The band of the bend of CH bonded to two C and Hf (mixed with the C-C stretch of CH bonded to two C and Hf; the highest in wavenumber of 6 such; 4 modes per cell) at the reacting site after the step O-H* + HfCp2Me2 → O-Hf(C5H5)2Me* + CH4 on α-cristobalite SiO2(101) with 4.9 single silanols per nm² (1.6 nm² cell) was studied in r²SCAN+rVV10 (remark: such values missed their lab check in r2SCAN+rVV10; the product may have lower forms), where its harmonic wavenumber (intensity-weighted mean) equals 1465 cm-1 and its harmonic wavenumber with D in place of H equals 1351 cm-1.